DFT results

At the HSEsol level, a (110) film of MoIr (~10 Å thick ({100} of the parent cubic lattice), outermost Ir replaced by Co) shows a density of states within about 0.2 eV of the Fermi level of 0.562 states/eV per atom and a spin polarisation near the Fermi level of -13.19 %.

According to r²SCAN, a (001) film of WPd4 (t ≈ 8 Å, outermost Pd atoms replaced with Ni) has a density of states within about 0.2 eV of the Fermi level of 0.941 states/eV per atom.